Computed values

compound; space group; case; theory; result
Ga2LuLaO6; R32; -; r2SCAN+D3(BJ)-ATM; heat of formation -2.94 eV per atom
CsZn2BO3Cl2; R32; N substituting for O, 1 in 12; GGA-PBEsol; substitutional energy 4.59 eV
BaLaTi2O6; P4/mmm; neutral O vacancy (site 2 of 3), 30-atom cell; PBEsol+DMFT; "largest paramagnetic-state d-shell local moment at long times 0.279 μB; maximum short-time (τ = 0) d-shell moment 1.300 μB"
Al7Cu3Ni4; Amm2; Cd(Cu) (site 2 of 3), 16.7% Cd; HISS; N(E) within ~0.4 eV of EF 0.190 states/eV per atom